Calculated properties

[MACE-MPA-0 (machine-learned potential)] As3 Cs1 Mg2 Zn2 (#115), point defect Sr_Cs, 1 in 4: substitution energy E_sub = -0.2 eV
[r2SCAN+D3(BJ)] ordered PtS₀.₈Se₀.₆Te₀.₆ (#1), point defect Cl_S (site 4 of 4), 1 in 8: substitution energy E_sub = 0.0 eV
[TM] Au1 In3 Mg12 (#123), point defect Pb_In (site 1 of 2), 1 in 6 (remark: doubtful: it includes the strain energy of another functional's geometry): substitution energy E_sub = 0.1 eV
[PET-OMat-S (machine-learned potential)] Bi1 Cs2 I6 In1 (#148), point defect Pb_Bi, 1 in 4: substitution energy E_sub = -0.5 eV
[DFT-LDA] Pb7Se5Te2 (C2/m), Bi substituting for Pb (site 1 of 4), 1 in 21 (remark: doubtful: it includes the strain energy of another functional's geometry): substitution energy E_sub = 0.9 eV
[r2SCAN meta-GGA] As1 Au2 Bi1 Cs4 (#38), point defect Sb_Bi, 1 in 4: substitution energy E_sub = -0.4 eV
[r2SCAN meta-GGA] Ag3 Pt1 (#221), point defect Ca_Ag, 1 in 24: substitution energy E_sub = -1.5 eV
[vdW-DF-C09] Mo3 O8 Zn2 (#186), point defect W_Zn (4-fold site), 1 in 4 (remark: doubtful: it includes the strain energy of another functional's geometry): substitution energy E_sub = 1.6 eV
[mBEEF] Na2AgTlF6 (R3), Sn substituting for Tl, 1 in 4 (remark: doubtful: it includes the strain energy of another functional's geometry): substitution energy E_sub = -2.6 eV
[HSE06 hybrid DFT] Hf1 N5 Y4 (#87), point defect S_N (next to 2 Hf and 4 Y), 1 in 15: substitution energy E_sub = 0.8 eV
[DFT (PBEsol)] Al1 Nb5 (#12), point defect Sn_Al, 1 in 4: substitution energy E_sub = -0.1 eV
[DFT-LDA] sodium ferrite (#7), point defect F_O (site 2 of 2), 1 in 16 (remark: doubtful: it includes the strain energy of another functional's geometry): substitution energy E_sub = 0.2 eV
[r2SCAN+D3(BJ)-ATM] Mo1 Nb2 S8 V1 (#187), point defect Se_S (site 2 of 4), 1 in 24: substitution energy E_sub = 0.4 eV
[DFT (PBEsol)] Cs1 Cu1 Se3 Zr1 (#63), point defect S_Se (6-fold site), 1 in 18: substitution energy E_sub = -0.3 eV
[DFT-LDA] Hg2 Se7 Zn5 (#44), point defect Al_Hg, 1 in 4 (remark: doubtful: it includes the strain energy of another functional's geometry): substitution energy E_sub = -0.4 eV
[rev-vdW-DF2] K3NaAu2Sb2 (Pm), Pb substituting for Au, 1 in 8 (remark: doubtful: it includes the strain energy of another functional's geometry): substitution energy E_sub = 1.0 eV
[HSE06 hybrid DFT] Sb4 Te3 (#166), point defect Pd_Sb (6-fold site), 1 in 16 (remark: doubtful: it includes the strain energy of another functional's geometry): substitution energy E_sub = 0.0 eV
[r2SCAN+rVV10] Ir1 Mg4 Rh3 (#166), point defect Cd_Mg (next to 3 Ir and 5 Rh), 1 in 16 (remark: doubtful: it includes the strain energy of another functional's geometry): substitution energy E_sub = 1.0 eV
[DFT (PBEsol)] L12 Pd₃Sn (#221), point defect Bi_Pd, 1 in 24 (remark: doubtful): substitution energy E_sub = 1.9 eV
[DFT-LDA] ordered PbSe₀.₅Te₀.₅ (#6), point defect Bi_Te (site 3 of 3), 1 in 6: substitution energy E_sub = 1.2 eV
[r2SCAN+D3(BJ)] calcium wolframate (#15), point defect Zr_Ca, 1 in 4: substitution energy E_sub = 2.0 eV
[r2SCAN+D3(BJ)] Ga1 O8 Pt3 (#166), point defect Hg_Ga, 1 in 4: substitution energy E_sub = 5.3 eV
[HSE06 hybrid DFT] In2TeSe (R-3m), S substituting for Se, 1 in 7 (remark: doubtful: it includes the strain energy of another functional's geometry): substitution energy E_sub = 0.2 eV
[PBEsol+D3(BJ)] AgIn2AsS2 (I-4m2), Te substituting for As, 1 in 5 (remark: doubtful: it includes the strain energy of another functional's geometry): substitution energy E_sub = 0.6 eV